{"compound": "ordered PtS0.75Se1.25", "system": "freestanding sheet", "method": "LDA", "remark": "doubtful", "ionization potential [eV]": 5.82}
{"compound": "HfZrSn2S8", "system": "(100)-oriented film, about 12 Å thick, with tellurium in place of the outermost sulfur", "method": "r2SCAN", "ionization potential [eV]": 5.39}
{"compound": "antifluorite Li2O (110)", "system": "d_slab = 11.3 Å", "method": "HSE06", "ionization potential [eV]": 5.86}
{"compound": "GeP", "space_group": "R3m", "system": "freestanding sheet, 3-layer slab", "method": "PBEsol", "remark": "doubtful", "ionization potential [eV]": 4.99}
{"compound": "Mg2Pb2SnS5 (11-20)", "space_group": "R3m", "system": "d_slab = 3.9 Å", "method": "HSE06", "ionization potential [eV]": 5.58}
{"compound": "Ag2Au2AsF (010)", "space_group": "Fdd2", "system": "d_slab = 7.1 Å", "method": "PBEsol", "ionization potential [eV]": 5.67}
{"compound": "InAl3P2Sb2", "space_group": "P3m1", "system": "(11-20) surface, 4.2 Å film", "method": "HSE06", "ionization potential [eV]": 5.88}
{"compound": "KCl2 (010)", "space_group": "C2/m", "system": "d_slab = 10.8 Å", "method": "PBEsol", "ionization potential [eV]": 5.44}
{"compound": "WMo2Se4Te2", "system": "freestanding sheet", "method": "r2SCAN", "remark": "doubtful", "ionization potential [eV]": 5.59}
{"compound": "InMnF3 (100)", "space_group": "Ama2", "system": "d_slab = 8.1 Å", "method": "PBEsol", "remark": "not the ground state", "ionization potential [eV]": 5.01}
{"compound": "In2SiS3", "space_group": "P-1", "system": "freestanding sheet, 2-layer slab", "method": "LDA", "ionization potential [eV]": 4.92}
{"compound": "high-pressure orthorhombic FeP4 (110)", "system": "d_slab = 8.9 Å", "method": "TASK", "ionization potential [eV]": 5.41}